DFT results

Sr2Cu3O4Cl2 (I4/mmm) by r2SCAN meta-GGA → formation energy from the elements -1.77 eV per atom
Sr₂Zn₃F₁₀ (C2/m) by r2SCAN meta-GGA (remark: has imaginary modes; without LO-TO splitting) → highest Γ-point phonon frequency 533 cm-1
Ba₄HfTi₃O₁₂ (I4mm), conduction-band electrons by HSE06 with spin–orbit coupling → maximum PF/τ at room temperature with a Seebeck coefficient of at least 100 μV/K in magnitude 7.3 ×10¹⁰ W/(m K² s)
Ag₂S₃ (Fdd2), conduction-band electrons by HSE06 with spin–orbit coupling → thermoelectric power (TEP) at 900 K with doping of 1e+18 per cubic centimetre -713 uV/K, thermoelectric power (TEP) at 900 K with doping of 1e+19 per cubic centimetre -515 uV/K, thermoelectric power (TEP) at 900 K with doping of 1e+20 per cubic centimetre -321 uV/K, thermoelectric power (TEP) at 900 K with doping of 1e+21 per cubic centimetre -147 uV/K